Q: What does transition-state theory on r²SCAN+rVV10 (no better than guessing on published processes) give for the initial uptake of bis(acetylacetonato)dicarbonylruthenium with no inhibitor on bare W(110) surface relative to amorphous SiO$_{2}$ with 4.1 OH nm⁻² (precursor partial pressure 10 Pa) (remark: this method missed its lab check on sticking probabilities; first steps on ideal surfaces, not a film's selectivity; one patch of a glass that a learned potential made; the limits are for a further step that takes 1 s or no time; the slab has a lower form; this approach missed its lab check on selectivity; uptake on SiO2 is rough; uptake on W(110) may be too high)?
A: The lower bound on log10 of the ratio of uptake rates, W(110) to SiO$_{2}$, at 150 °C is 5.9 and the upper estimate of log10 of the uptake rate on W(110) relative to SiO$_{2}$ at 150 °C is 11.0.